formula	symmetry	case	expt.	method	remark	result
Sb₂WO₆	No. 41	-	-	PBEsol	doubtful	mean electron effective mass 1.26 m_e
CdCuW₂O₈	No. 3	-	-	PBE	-	density 7.529 g/cm³; mean distance to the nearest neighbour 1.900 Å; lattice constant a 4.894 Å; lattice constant b 6.036 Å; lattice constant c 5.019 Å; β of the conventional cell 92.44 °
marcasite ruthenium diphosphide	-	+1% uniaxial strain parallel to [100]	unstrained RuP2 (Pnnm): optical gap 0.8 eV (298 K)	HSE06@PBE	-	computed band gap 0.9 eV
LaAg₂Al₃	No. 191	-	-	MACE-MPA-0 (machine-learned potential)	-	elastic constant C44 49.35 GPa; Poisson's ratio (Hill average) 0.279; longitudinal speed of sound in a polycrystal 4.864 km/s; transverse speed of sound in a polycrystal 2.695 km/s; elastic Debye temperature 329.0 K
In6GaSb7	R3m	-1.6% biaxial strain in the (0001) plane	-	r2SCAN	-	computed band gap 0.0 eV
wurtzite InN	P63mc	-0.5% uniaxial strain along [0001]	-	AM05	-	energy relative to the unstrained cell 0.234 meV/atom; uniaxial stress, positive in tension -0.862 GPa
Al8P3As5	Cm	Cm order with 46% unlike pairs	-	HSE06@PBE	-	computed band gap 2.1 eV
GeSi₅N₈	No. 6	-2.25% biaxial (100) strain at constant perpendicular cell length	-	GFN1-xTB (tight binding)	-	hole mass (harmonic mean over directions) 1.795 m_e; energy relative to the unstrained cell 16.74 meV/atom; mean in-plane stress, positive in tension -10.81 GPa